r2SCAN+SOC gives Cs₃Bi₂Br₉ in P-3m1, trigonal a ratio of a-axis electrical conductivity to relaxation time at 900 K without doping of 4.5e-05 ×10¹⁸ per Ω m s and an intrinsic σ/τ along c at 900 K of 4.2e-05 ×10¹⁸ per Ω m s.

r2SCAN+SOC predicts that Sb₈Te₉ in R-3m, rhombohedral (remark: The undoped crystal's own electrons and holes change the coefficient by 10 μV/K or more up to 10¹⁹ per cm³ at 300 K, up to 10²⁰ at 600 K and up to 10²⁰ at 900 K, and the second set's often at heavier doping and lower temperature too. Those values, of which some even have their sign reversed, hang on the overlap, and on giving electrons and holes the same relaxation time. r2SCAN can close a real gap. HSE06 gives these bands no gap) has an intrinsic σ/τ along c at room temperature of 1.2 ×10¹⁸ per Ω m s and an intrinsic σ/τ along c at 600 K of 1.4 ×10¹⁸ per Ω m s.

HSE06+SOC gives MgIn₂Se₄ in R-3m, rhombohedral a ratio of a-axis electrical conductivity to relaxation time at 600 K without doping of 6.7e-05 ×10¹⁸ per Ω m s and an intrinsic σ/τ along c at 600 K of 5e-05 ×10¹⁸ per Ω m s.

HSE06+SOC predicts that Ca₃TeSe₂ in P-3m1, trigonal has a ratio of a-axis electrical conductivity to relaxation time at 900 K without doping of 2.7e-05 ×10¹⁸ per Ω m s and an intrinsic σ/τ along c at 900 K of 1.6e-05 ×10¹⁸ per Ω m s.

r2SCAN+SOC gives InS in P6₃/mmc, hexagonal a σ/τ (undoped, 600 K) of 1.6e-05 ×10¹⁸ per Ω m s.

HSE06+SOC predicts that Nb₂S₉ in P-1, triclinic has a σ/τ (undoped, 900 K) of 2e-05 ×10¹⁸ per Ω m s.

HSE06+SOC gives HfZrS₆ in Pm, monoclinic a σ/τ (undoped, 900 K) of 7e-05 ×10¹⁸ per Ω m s.

HSE06+SOC gives Ca₅P₃F in P6₃/mcm, hexagonal a ratio of a-axis electrical conductivity to relaxation time at 900 K without doping of 0.0013 ×10¹⁸ per Ω m s and an intrinsic σ/τ along c at 900 K of 0.0036 ×10¹⁸ per Ω m s.

HSE06+SOC gives Ga₂MoO₆ in P4₂/mnm, tetragonal a σ/τ (undoped, 900 K) of 2.3e-05 ×10¹⁸ per Ω m s.

r2SCAN+SOC gives orthorhombic Cd₂SnO₄ (remark: The undoped crystal's own electrons and holes change the coefficient by 10 μV/K or more up to 10¹⁸ per cm³ at 900 K, and the second set's often at heavier doping and lower temperature too. Those values hang on the gap, and on giving electrons and holes the same relaxation time. r2SCAN usually makes a gap too narrow. HSE06 gives these bands a gap of 2.05 eV) a ratio of a-axis electrical conductivity to relaxation time at 600 K without doping of 0.00025 ×10¹⁸ per Ω m s, an intrinsic electrical conductivity in the b direction divided by the relaxation time at 600 K of 0.00025 ×10¹⁸ per Ω m s and an intrinsic σ/τ along c at 600 K of 0.00025 ×10¹⁸ per Ω m s.

HSE06+SOC predicts that FeAl₃ in P4₂/mnm, tetragonal has a ratio of a-axis electrical conductivity to relaxation time at room temperature without doping of 6.6e-06 ×10¹⁸ per Ω m s, a ratio of a-axis electrical conductivity to relaxation time at 600 K without doping of 0.011 ×10¹⁸ per Ω m s, a ratio of a-axis electrical conductivity to relaxation time at 900 K without doping of 0.17 ×10¹⁸ per Ω m s, an intrinsic σ/τ along c at room temperature of 1.4e-05 ×10¹⁸ per Ω m s, an intrinsic σ/τ along c at 600 K of 0.019 ×10¹⁸ per Ω m s and an intrinsic σ/τ along c at 900 K of 0.27 ×10¹⁸ per Ω m s.

r2SCAN+SOC predicts that Na2PtO3 in Fddd has a σ/τ (undoped, 900 K) of 6.2e-05 ×10¹⁸ per Ω m s.

r2SCAN+SOC gives MgCd4Te5 in I-4m2 a σ/τ (undoped, 600 K) of 1.7e-05 ×10¹⁸ per Ω m s.

HSE06+SOC gives In4Sb2S9 in P-3c1 a ratio of a-axis electrical conductivity to relaxation time at 900 K without doping of 0.0021 ×10¹⁸ per Ω m s and an intrinsic σ/τ along c at 900 K of 0.0034 ×10¹⁸ per Ω m s.

r2SCAN+SOC predicts that CdC₆O₄Cl₂·3H₂O in C2/c, monoclinic (remark: The undoped crystal's own electrons and holes change the coefficient by 10 μV/K or more up to 10¹⁸ per cm³ at 900 K, and the second set's often at heavier doping and lower temperature too. Those values hang on the gap, and on giving electrons and holes the same relaxation time. r2SCAN usually makes a gap too narrow. HSE06 gives these bands a gap of 2.11 eV; The holes are so heavy that they may hop rather than move in bands, which the calculation assumes) has a σ/τ (undoped, 600 K) of 1.5e-05 ×10¹⁸ per Ω m s.

HSE06+SOC predicts that Rb₂PtI₆ in Fm-3m, cubic has a σ/τ (undoped, 600 K) of 0.0014 ×10¹⁸ per Ω m s and a σ/τ (undoped, 900 K) of 0.051 ×10¹⁸ per Ω m s.

r2SCAN+SOC gives RuBi₄I₂ in I4/m, tetragonal (remark: The undoped crystal's own electrons and holes change the coefficient by 10 μV/K or more up to 10¹⁹ per cm³ at 600 K and up to 10²⁰ at 900 K, and the second set's often at heavier doping and lower temperature too. Those values, of which some even have their sign reversed, hang on the gap, and on giving electrons and holes the same relaxation time. r2SCAN usually makes a gap too narrow. HSE06 gives these bands a gap of 0.83 eV) a ratio of a-axis electrical conductivity to relaxation time at room temperature without doping of 3.4e-05 ×10¹⁸ per Ω m s and an intrinsic σ/τ along c at room temperature of 4.8e-05 ×10¹⁸ per Ω m s.

r2SCAN+SOC gives stibnite Sb2S3 in Pnma a ratio of a-axis electrical conductivity to relaxation time at 600 K without doping of 2e-06 ×10¹⁸ per Ω m s, an intrinsic electrical conductivity in the b direction divided by the relaxation time at 600 K of 2e-05 ×10¹⁸ per Ω m s and an intrinsic σ/τ along c at 600 K of 5e-06 ×10¹⁸ per Ω m s.

HSE06+SOC gives HgCd₄S₅ in R3m, rhombohedral an intrinsic σ/τ along c at 900 K of 0.00033 ×10¹⁸ per Ω m s.

r2SCAN+SOC predicts that Ca₄SbPO in I4mm, tetragonal has a σ/τ (undoped, 600 K) of 4.7e-06 ×10¹⁸ per Ω m s.

HSE06+SOC gives Cu2SnO3 in Imm2 a σ/τ (undoped, 300 K) of 8.1 ×10¹⁸ per Ω m s, a σ/τ (undoped, 600 K) of 11 ×10¹⁸ per Ω m s and a σ/τ (undoped, 900 K) of 15 ×10¹⁸ per Ω m s.

r2SCAN+SOC gives Bi₄GeTe₇ in P-3m1, trigonal (remark: The undoped crystal's own electrons and holes change the coefficient by 10 μV/K or more up to 10¹⁹ per cm³ at 300 K, up to 10²⁰ at 600 K and up to 10²⁰ at 900 K, and the second set's often at heavier doping and lower temperature too. Those values hang on the gap, and on giving electrons and holes the same relaxation time. r2SCAN can close a real gap. HSE06 gives these bands a gap of 0.01 eV) an intrinsic σ/τ along c at room temperature of 0.070 ×10¹⁸ per Ω m s and an intrinsic σ/τ along c at 600 K of 0.55 ×10¹⁸ per Ω m s.

r2SCAN+SOC predicts that TlLuTe₂ in R-3m, rhombohedral (remark: The undoped crystal's own electrons and holes change the coefficient by 10 μV/K or more up to 10¹⁸ per cm³ at 900 K, and the second set's often at heavier doping and lower temperature too. Those values hang on the gap, and on giving electrons and holes the same relaxation time. r2SCAN usually makes a gap too narrow. HSE06 gives these bands a gap of 0.79 eV) has a σ/τ (undoped, 300 K) of 1.6e-05 ×10¹⁸ per Ω m s.

r2SCAN+SOC predicts that BaAgTeF in P4/nmm, tetragonal has a ratio of a-axis electrical conductivity to relaxation time at 900 K without doping of 3.2e-05 ×10¹⁸ per Ω m s and an intrinsic σ/τ along c at 900 K of 1.5e-05 ×10¹⁸ per Ω m s.